| compound | system | functional | remark | (+2/+1) charge transition level above the a-InGaZnO$_{4}$ VBM [eV] |
|---|---|---|---|---|
| O vacancy with added N near the amorphous SiO$_{2}$/amorphous InGaZnO$_{4}$ interface | 6.3 Å into the amorphous InGaZnO4 from interface 2 | TASK | one site in one model; a metastable level in HSE06; the glass itself may hold the carrier; includes a wider rearrangement of the stack; the same calculation in HSE06 missed its lab check | 1.59 |